compound  space group  theory  net magnetic moment μ [Bohr magnetons per atom]
CuMnTe<sub>2</sub>  Pna2<sub>1</sub>, orthorhombic  DFT (r2SCAN)  1.00